Calculated properties

aqueous cleavage of the Si-O bond of Si(OSiH3)2F-OSiH3 (a cluster model of SiO2) by water (helped by NH4⁺), plus 3 explicit H2O, etchant conc. 1 M, proceeding associatively | ωB97M-V/SMD//B3LYP-D4 (remark: this method missed its lab check; the change with temperature is unreliable) | overall free-energy barrier ΔG‡ (80 °C, largest climb from the reactants or any earlier minimum): 79.1 kJ mol⁻¹ | log10 of the pseudo-first-order Eyring rate constant per bond in s⁻¹ at 80 °C and 1 mol/L etchant: 1.2
Si-N bond breaking by H2O in the water-solvated Si(OH)3-NHBH2 cluster model of SiBN, 3 additional explicit water molecules, pure water, associative mechanism | ωB97M-V/SMD//B3LYP-D4 (remark: this method missed its lab check; the change with temperature is unreliable; ωB97M-V's Si-N barriers are far below those from measured etch rates) | overall free-energy barrier ΔG‡ (80 °C, largest climb from the reactants or any earlier minimum): 122.0 kJ mol⁻¹ | log10 of the reaction rate per bond in 1/s from the Eyring equation for pure water at 80 °C: -5.2 | overall free-energy barrier ΔG‡ (160 °C, largest climb from the reactants or any earlier minimum): 136.9 kJ mol⁻¹ | log10 of the reaction rate per bond in 1/s from the Eyring equation for pure water at 160 °C: -3.5
acid hydrolysis of the Si–C bond in the SiCN cluster model Si(NH2)3-CH2SiH3 by aqueous H3O⁺, plus 3 explicit H2O, etchant conc. 1 M, proceeding associatively | ωB97M-V/SMD//B3LYP-D4 (remark: this method missed its lab check; the change with temperature is unreliable; probably overstates the barrier, as another protonated group would leave first) | overall free-energy barrier ΔG‡ (80 °C, largest climb from the reactants or any earlier minimum): 143.1 kJ mol⁻¹ | log10 of the pseudo-first-order Eyring rate constant per bond in s⁻¹ at 80 °C and 1 mol/L etchant: -8.3 | overall free-energy barrier ΔG‡ (160 °C, largest climb from the reactants or any earlier minimum): 144.1 kJ mol⁻¹ | log10 of the pseudo-first-order Eyring rate constant per bond in s⁻¹ at 160 °C and 1 mol/L etchant: -4.4
the aqueous oxidation of the Al-Sb bond of Al(OH)2(H2O)-SbH2 (a cluster model of AlSb) by Br2, 3 further explicit waters, etchant at 1 mol/L, one-step oxidation | ωB97M-V/SMD//B3LYP-D4 (remark: this method missed its lab check; the change with temperature is unreliable; the metal has fewer neighbors than in many solids, so may react far more easily than its film; the metal may hold too few waters; ωB97M-V's barriers on metals are below measured ones) | overall free-energy barrier ΔG‡ (80 °C, largest climb from the reactants or any earlier minimum): 41.4 kJ mol⁻¹ | log10 of the pseudo-first-order Eyring rate constant per bond in s⁻¹ at 80 °C and 1 mol/L etchant: 6.7
Si-Cl cleavage by H2O(l) in SiH3-Cl, 3 additional explicit water molecules, pure water, associative mechanism | ωB97M-V/SMD//B3LYP-D4 (remark: this method missed its lab check; the change with temperature is unreliable) | overall free-energy barrier ΔG‡ (80 °C, largest climb from the reactants or any earlier minimum): 29.8 kJ mol⁻¹ | log10 of the reaction rate per bond in 1/s from the Eyring equation for pure water at 80 °C: 8.5 | overall free-energy barrier ΔG‡ (160 °C, largest climb from the reactants or any earlier minimum): 40.8 kJ mol⁻¹ | log10 of the reaction rate per bond in 1/s from the Eyring equation for pure water at 160 °C: 8.0
aqueous-phase oxidation by HOCl of the Si-H bond in silicon modeled as a Si(SiH3)3-H cluster, concerted oxidation with 3 additional explicit waters, etchant concentration 1 mol L⁻¹ | ωB97M-V/SMD//B3LYP-D4 (remark: this method missed its lab check; the change with temperature is unreliable; B3LYP-D4 and ωB97M-V disagree, so the saddle may be misplaced) | overall free-energy barrier ΔG‡ (80 °C, largest climb from the reactants or any earlier minimum): 156.2 kJ mol⁻¹ | log10 of the pseudo-first-order Eyring rate constant per bond in s⁻¹ at 80 °C and 1 mol/L etchant: -10.2
aqueous cleavage of the Hf-N bond of Hf(NH2)3-NHHf(NH2)3 (a cluster model of a nitrogen-rich nitride of Hf) by H3PO4, microsolvated by 3 extra waters, 1 mol/L etchant, metal binds the entering ligand first | ωB97M-V/SMD//B3LYP-D4 (remark: this method missed its lab check; the change with temperature is unreliable; another path, with a much lower barrier, may be taken instead; the metal has fewer neighbors than in many solids, so may react far more easily than its film; the metal may hold too few waters; ωB97M-V's barriers on metals are below measured ones; forms with a further bridge, which can be much lower, were left out) | overall free-energy barrier ΔG‡ (80 °C, largest climb from the reactants or any earlier minimum): 76.9 kJ mol⁻¹ | log10 of the pseudo-first-order Eyring rate constant per bond in s⁻¹ at 80 °C and 1 mol/L etchant: 1.5 | overall free-energy barrier ΔG‡ (160 °C, largest climb from the reactants or any earlier minimum): 77.0 kJ mol⁻¹ | log10 of the pseudo-first-order Eyring rate constant per bond in s⁻¹ at 160 °C and 1 mol/L etchant: 3.7
the aqueous cleavage of the Ge-Ge bond of Ge(GeH3)3-GeH3 (a cluster model of germanium) by water, 3 further explicit waters, in pure water, direct path with no adduct | ωB97M-V/SMD//B3LYP-D4 (remark: this method missed its lab check; the change with temperature is unreliable; rough, as its top isn't a saddle; ωB97M-V's barriers for Ge and SiGe are far above those from measured etch rates) | overall free-energy barrier ΔG‡ (80 °C, largest climb from the reactants or any earlier minimum): 192.2 kJ mol⁻¹ | log10 of the reaction rate per bond in 1/s from the Eyring equation for pure water at 80 °C: -15.6 | overall free-energy barrier ΔG‡ (160 °C, largest climb from the reactants or any earlier minimum): 203.8 kJ mol⁻¹ | log10 of the reaction rate per bond in 1/s from the Eyring equation for pure water at 160 °C: -11.6
Ga–Sb bond cleavage in Ga(OH)2(H2O)-SbH2 (a cluster model of GaSb) by HBr in aqueous solution, 3 extra explicit H2O, [preassociated etchant] = 1 M, direct route, no adduct | ωB97M-V/SMD//B3LYP-D4 (remark: this method missed its lab check; the change with temperature is unreliable; a lower path may exist; the metal has fewer neighbors than in many solids, so may react far more easily than its film; the metal may hold too few waters; ωB97M-V's barriers on metals are below measured ones) | overall free-energy barrier ΔG‡ (80 °C, largest climb from the reactants or any earlier minimum): 94.0 kJ mol⁻¹ | log10 of the per-bond transition state theory rate in s⁻¹ at 80 °C with 1 M preformed etchant complex: -1.0
Ge–Ge oxidation in Ge(GeH3)3–GeH3 (Ge cluster model) by CH3CO3H(aq), concerted oxidation with 3 additional explicit waters, etchant concentration 1 mol L⁻¹ | ωB97M-V/SMD//B3LYP-D4 (remark: this method missed its lab check; the change with temperature is unreliable; B3LYP-D4 and ωB97M-V disagree, so the saddle may be misplaced; probably too high, as this functional overestimates saddles with a long O-O bond; ωB97M-V's barriers for Ge and SiGe are far above those from measured etch rates) | overall free-energy barrier ΔG‡ (80 °C, largest climb from the reactants or any earlier minimum): 159.3 kJ mol⁻¹ | log10 of the pseudo-first-order Eyring rate constant per bond in s⁻¹ at 80 °C and 1 mol/L etchant: -10.7
HF2⁻ attack on Ge(SiH3)3–H (molecular model of SiGe) in water with rupture of the Ge–H bond, explicit solvation by 3 extra waters, 1 molar etchant, direct channel, not via an adduct | ωB97M-V/SMD//B3LYP-D4 (remark: this method missed its lab check; the change with temperature is unreliable; ωB97M-V's barriers for Ge and SiGe are far above those from measured etch rates) | overall free-energy barrier ΔG‡ (80 °C, largest climb from the reactants or any earlier minimum): 148.4 kJ mol⁻¹ | log10 of the pseudo-first-order Eyring rate constant per bond in s⁻¹ at 80 °C and 1 mol/L etchant: -9.1
Si-O bond breaking by HF(aq) plus H3O⁺(aq) in SiO2 modeled as a Si(OH)3-OSiH3 cluster, 3 more waters included explicitly, 1 mol dm⁻³ etchant with its components already associated, proceeds associatively | ωB97M-V/SMD//B3LYP-D4 (remark: this method missed its lab check; the change with temperature is unreliable) | overall free-energy barrier ΔG‡ (80 °C, largest climb from the reactants or any earlier minimum): 74.2 kJ mol⁻¹ | log10 of the per-bond transition state theory rate in s⁻¹ at 80 °C with 1 M preformed etchant complex: 1.9
the aqueous cleavage of the Ge-F bond of Ge(OH)3-F by OH⁻, 3 further explicit waters, etchant at 1 mol/L, associative path | ωB97M-V/SMD//B3LYP-D4 (remark: this method missed its lab check; the change with temperature is unreliable) | overall free-energy barrier ΔG‡ (80 °C, largest climb from the reactants or any earlier minimum): 26.7 kJ mol⁻¹ | log10 of the pseudo-first-order Eyring rate constant per bond in s⁻¹ at 80 °C and 1 mol/L etchant: 8.9
the aqueous cleavage of the Ge-Si bond of Ge(GeH3)2(OH)-SiH3 (a cluster model of SiGe) by OH⁻, 3 further explicit waters, etchant at 1 mol/L, associative path | ωB97M-V/SMD//B3LYP-D4 (remark: this method missed its lab check; the change with temperature is unreliable; ωB97M-V's barriers for Ge and SiGe are far above those from measured etch rates) | overall free-energy barrier ΔG‡ (80 °C, largest climb from the reactants or any earlier minimum): 98.0 kJ mol⁻¹ | log10 of the pseudo-first-order Eyring rate constant per bond in s⁻¹ at 80 °C and 1 mol/L etchant: -1.6
the aqueous cleavage of the Ge-O bond of GeCl2(OH)-OGeH3 (a cluster model of GeO2) by H2O2 (keeping its O-O bond), 3 further explicit waters, etchant at 1 mol/L, associative path | ωB97M-V/SMD//B3LYP-D4 (remark: this method missed its lab check; the change with temperature is unreliable) | overall free-energy barrier ΔG‡ (80 °C, largest climb from the reactants or any earlier minimum): 66.5 kJ mol⁻¹ | log10 of the pseudo-first-order Eyring rate constant per bond in s⁻¹ at 80 °C and 1 mol/L etchant: 3.0
In–As bond cleavage in InCl2(H2O)-AsH2 (a cluster model of InAs) by HBr in aqueous solution, 3 extra explicit H2O, [preassociated etchant] = 1 M, via initial coordination of the entering group to the metal | ωB97M-V/SMD//B3LYP-D4 (remark: this method missed its lab check; the change with temperature is unreliable; the metal has fewer neighbors than in many solids, so may react far more easily than its film; the metal may hold too few waters; ωB97M-V's barriers on metals are below measured ones) | overall free-energy barrier ΔG‡ (80 °C, largest climb from the reactants or any earlier minimum): 51.1 kJ mol⁻¹ | log10 of the per-bond transition state theory rate in s⁻¹ at 80 °C with 1 M preformed etchant complex: 5.3
Si-Si dimer bond cleavage by aqueous OH⁻ at SiF-Si in the H-terminated nine-atom Si(100) cage cluster model of silicon, plus 3 explicit H2O, etchant conc. 1 M, proceeding associatively | ωB97M-V/SMD//B3LYP-D4 (remark: this method missed its lab check; the change with temperature is unreliable) | overall free-energy barrier ΔG‡ (80 °C, largest climb from the reactants or any earlier minimum): 48.1 kJ mol⁻¹ | log10 of the pseudo-first-order Eyring rate constant per bond in s⁻¹ at 80 °C and 1 mol/L etchant: 5.8
Si–Si bond-breaking reaction in H2O solution between the F⁻ anion and an edge Si(OH)2-Si unit of the H-saturated Si10 cage representing a silicon (100) facet, plus 3 explicit H2O, etchant conc. 1 M, proceeding associatively | ωB97M-V/SMD//B3LYP-D4 (remark: this method missed its lab check; the change with temperature is unreliable) | overall free-energy barrier ΔG‡ (80 °C, largest climb from the reactants or any earlier minimum): 44.9 kJ mol⁻¹ | log10 of the pseudo-first-order Eyring rate constant per bond in s⁻¹ at 80 °C and 1 mol/L etchant: 6.2
aqueous reaction between the OH⁻ anion and Si(CH2SiH3)2F-CH2SiH3 (a cluster analogue of SiC or SiCO) that breaks the Si–C linkage, plus 3 explicit H2O, etchant conc. 1 M, proceeding associatively | ωB97M-V/SMD//B3LYP-D4 (remark: this method missed its lab check; the change with temperature is unreliable) | overall free-energy barrier ΔG‡ (80 °C, largest climb from the reactants or any earlier minimum): 113.1 kJ mol⁻¹ | log10 of the pseudo-first-order Eyring rate constant per bond in s⁻¹ at 80 °C and 1 mol/L etchant: -3.9
Si-F bond cleavage in Si(SiH3)3-F (cluster model of halogen-etched Si) by aqueous OH⁻, plus 2 explicit H2O, etchant conc. 1 M, proceeding associatively | ωB97M-V/SMD//B3LYP-D4 (remark: this method missed its lab check; the change with temperature is unreliable; rough, as its top isn't a saddle) | overall free-energy barrier ΔG‡ (80 °C, largest climb from the reactants or any earlier minimum): 42.0 kJ mol⁻¹ | log10 of the pseudo-first-order Eyring rate constant per bond in s⁻¹ at 80 °C and 1 mol/L etchant: 6.7
HF2⁻-mediated Sc–O bond scission in the Sc2O3 model cluster Sc(OH)F(H2O)-OSc(OH)2(H2O) in water, microsolvated by 3 extra waters, 1 mol/L etchant, metal binds the entering ligand first | ωB97M-V/SMD//B3LYP-D4 (remark: this method missed its lab check; the change with temperature is unreliable; the metal has fewer neighbors than in many solids, so may react far more easily than its film; the metal may hold too few waters; ωB97M-V's barriers on metals are below measured ones; forms with a further bridge, which can be much lower, were left out) | overall free-energy barrier ΔG‡ (80 °C, largest climb from the reactants or any earlier minimum): 56.9 kJ mol⁻¹ | log10 of the pseudo-first-order Eyring rate constant per bond in s⁻¹ at 80 °C and 1 mol/L etchant: 4.4
aq. HO2⁻ oxidation of GeH2(SiH3)-SiH3 (Ge-Si bond, cluster model for SiGe), oxidation via a stepwise pathway, no additional explicit solvent water, etchant at 1 M | ωB97M-V/SMD//B3LYP-D4 (remark: this method missed its lab check; the change with temperature is unreliable; with so few waters the separated reactants lie too high, so the etchant seems too reactive; ωB97M-V's barriers for Ge and SiGe are far above those from measured etch rates) | ΔG‡ at 80 °C (maximum rise in G from the reactants or any prior on- or off-path minimum): 35.6 kJ mol⁻¹ | log10 of the pseudo-first-order Eyring rate constant per bond in s⁻¹ at 80 °C and 1 mol/L etchant: 7.6
the aqueous cleavage of the Si-O bond of Si(CH3)3-OSiH3 (a cluster model of a low-k organosilicate) by water (helped by NH4⁺), 3 further explicit waters, etchant at 1 mol/L, direct path with no adduct | ωB97M-V/SMD//B3LYP-D4 (remark: this method missed its lab check; the change with temperature is unreliable) | overall free-energy barrier ΔG‡ (80 °C, largest climb from the reactants or any earlier minimum): 130.5 kJ mol⁻¹ | log10 of the pseudo-first-order Eyring rate constant per bond in s⁻¹ at 80 °C and 1 mol/L etchant: -6.4
neutral hydrolysis of the Ge–H bond of SiGe in aqueous media (cluster model: GeH(SiH3)(OH)–H), pure water, 3 explicit water molecules added, direct reaction, no adduct formed | ωB97M-V/SMD//B3LYP-D4 (remark: this method missed its lab check; the change with temperature is unreliable; ωB97M-V's barriers for Ge and SiGe are far above those from measured etch rates) | overall free-energy barrier ΔG‡ (80 °C, largest climb from the reactants or any earlier minimum): 170.7 kJ mol⁻¹ | log10 of the reaction rate per bond in 1/s from the Eyring equation for pure water at 80 °C: -12.4 | overall free-energy barrier ΔG‡ (160 °C, largest climb from the reactants or any earlier minimum): 183.9 kJ mol⁻¹ | log10 of the reaction rate per bond in 1/s from the Eyring equation for pure water at 160 °C: -9.2
splitting of the Ge–H bond in GeH(GeH3)2–H (a cluster mimicking Ge) on reaction with HF under aqueous conditions, 1 further explicit water, etchant at 1 mol/L, direct path with no adduct | ωB97M-V/SMD//B3LYP-D4 (remark: this method missed its lab check; the change with temperature is unreliable; ωB97M-V's barriers for Ge and SiGe are far above those from measured etch rates) | overall free-energy barrier ΔG‡ (80 °C, largest climb from the reactants or any earlier minimum): 167.1 kJ mol⁻¹ | log10 of the pseudo-first-order Eyring rate constant per bond in s⁻¹ at 80 °C and 1 mol/L etchant: -11.8
acid hydrolysis of the Sn–O bond in the SnO2 cluster model Sn(OH)3-OSn(OH)3 by aqueous H3O⁺, 1 further explicit water, etchant at 1 mol/L, hydrolysis | ωB97M-V/SMD//B3LYP-D4 (remark: this method missed its lab check; the change with temperature is unreliable; the metal has fewer neighbors than in many solids, so may react far more easily than its film; the metal may hold too few waters; with so few waters the separated reactants lie too high, so the etchant seems too reactive; ωB97M-V's barriers on metals are below measured ones; forms with a further bridge, which can be much lower, were left out) | overall free-energy barrier ΔG‡ (80 °C, largest climb from the reactants or any earlier minimum): 35.1 kJ mol⁻¹ | log10 of the pseudo-first-order Eyring rate constant per bond in s⁻¹ at 80 °C and 1 mol/L etchant: 7.7 | overall free-energy barrier ΔG‡ (160 °C, largest climb from the reactants or any earlier minimum): 35.7 kJ mol⁻¹ | log10 of the pseudo-first-order Eyring rate constant per bond in s⁻¹ at 160 °C and 1 mol/L etchant: 8.7
aqueous cleavage of the Zn-O bond of Zn(OH)(H2O)2-OSn(OH)3 (a cluster model of an oxide of In, Ga, Zn or Sn, such as IGZO or ITO) by H2O2 (keeping its O-O bond), microsolvated by 3 extra waters, 1 mol/L etchant, metal binds the entering ligand first | ωB97M-V/SMD//B3LYP-D4 (remark: this method missed its lab check; the change with temperature is unreliable; the metal has fewer neighbors than in many solids, so may react far more easily than its film; the metal may hold too few waters; ωB97M-V's barriers on metals are below measured ones; forms with a further bridge, which can be much lower, were left out) | overall free-energy barrier ΔG‡ (80 °C, largest climb from the reactants or any earlier minimum): 22.4 kJ mol⁻¹ | log10 of the pseudo-first-order Eyring rate constant per bond in s⁻¹ at 80 °C and 1 mol/L etchant: 9.6